Simulation summary

r2SCAN gives ZnSiN2 (P3m1) a CBM effective mass of 0.26 m_0.

r2SCAN predicts that Pt2Sb3 (P63/mmc) (remark: doubtful: it includes the strain energy of another functional's geometry) has a heat of formation of -0.29 eV/atom.

PBE+D3(BJ) predicts that ZrPtS4 (P2/m) (-0.8% biaxial strain in the (100) plane) (remark: without LO-TO splitting) has a highest phonon wavenumber at q = 0 (without LO–TO splitting) of 345 cm⁻¹.

LDA gives Ag2 Ni1 Sn1 (Fm-3m) a lowest q = 0 optical phonon frequency ν$_{opt}$ (minus sign if imaginary) of 103.4 cm⁻¹.

PBE+U gives EuInF5 (P212121) a heat of formation of -3.39 eV/atom.

AM05 gives MgZnPI (P3m1) (remark: without LO-TO splitting) a highest phonon wavenumber at q = 0 (without LO–TO splitting) of 403 cm⁻¹.

HSE06@PBE gives a sheet of GaS (+1% uniaxial strain in its plane, at right angles to a shortest lattice vector, other dimensions held) an electron affinity χ of 3.67 eV.

LDA predicts that S8 Ta1 W1 (P422) has a cell volume per atom of 17.6 Å³ per atom.

LDA predicts that Cl2 Cu5 F3 (R-3m) (at p = 3 GPa) has a DOS near E$_{F}$ (about ±0.2 eV) of 0.316 states/eV per atom.

PBE gives Hf3Zr (Pmm2) (at 2 GPa) a DOS near E$_{F}$ (about ±0.2 eV) of 0.807 states/eV per atom and a ⟨v$_{F}$⟩ of 3.312 10⁵ m/s.

HSE06 predicts that ordered Mg$_{0.8}$Cd$_{0.2}$Te (R3m) has a theoretical band gap of 2.38 eV.

PBE+U predicts that B2 K3 O6 V1 (Pnnm) has a magnetization M of 0.17 Bohr magnetons per atom.

MACE-MPA-0 (machine-learned potential) gives TiSnSi2O8 (Pmmm) a heat of formation of -2.48 eV/atom.

GW (G0W0 from LDA) gives wurtzite GaN (P63mc) a theoretical band gap of 2.93 eV. When it is measured, the band gap is 3.5 eV (2H, 2 K, gap at Gamma).

WC predicts that zinc-blende FeN (F-43m) has a DOS near E$_{F}$ (about ±0.2 eV) of 0.638 states/eV per atom and a ⟨v$_{F}$⟩ of 3.728 10⁵ m/s.

B3LYP predicts that F3 Li1 Mn1 (R-3) has a theoretical band gap of 5.78 eV.